With r2SCAN+rVV10, we obtain for a freestanding HfO2 membrane with (101) faces and 6 cation layers, derived from the tetragonal P42/nmc polymorph (indexed on a 3.6 × 3.6 × 5.2 Å cell, with 2 H2O taken up on each face, doped with 1 Ti for Hf per 45 Å² cell, dopants in the second cation layer at the face with the lower vacuum level before doping) (remark: not checked against measurements; the doped film is only metastable) a site-averaged titanium effective coordination number of 4.2, an average bond length around titanium of 1.889 angstrom, a mean QTAIM charge of Ti of 2.31 e and a bond-vector change averaged over bonds far from the dopants of 0.09 angstrom. With r2SCAN+rVV10, we obtain for a freestanding (001)-oriented antipolar Pbca ZrO2 thin film with a thickness of 6 cation layers (indexed on a 10.1 × 5.3 × 5.1 Å cell, bare, doped with 1 Ti for Zr per 53 Å² cell, dopants in the outermost cation layer) (remark: not checked against measurements) a site-averaged titanium effective coordination number of 4.3, an average bond length around titanium of 1.891 angstrom, a mean QTAIM charge of Ti of 2.24 e and a bond-vector change averaged over bonds far from the dopants of 0.00 angstrom.